Computed values

According to r2SCAN+rVV10, amorphous Si61Y39 oxynitride with 31% N (remark: a learned potential made the glass; this method failed its lab check; its conductivities tend to be low) has a harmonic (Allen-Feldman) thermal conductivity at 100 K of 0.393 W/m-K, a harmonic (Allen-Feldman) thermal conductivity at 150 K of 0.541 W/m-K, a harmonic (Allen-Feldman) thermal conductivity at 200 K of 0.644 W/m-K, a harmonic (Allen-Feldman) thermal conductivity at 250 K of 0.719 W/m-K, a harmonic (Allen-Feldman) thermal conductivity at 400 K of 0.849 W/m-K and a harmonic (Allen-Feldman) thermal conductivity at 500 K of 0.895 W/m-K.
At the r2SCAN+rVV10 level, ZnSnGaOx glass (Zn:Sn:Ga = 47:37:16) (remark: a learned potential made the glass; this method failed its lab check; its conductivities tend to be low) shows a harmonic (Allen-Feldman) thermal conductivity at 600 K of 0.929 W/m-K.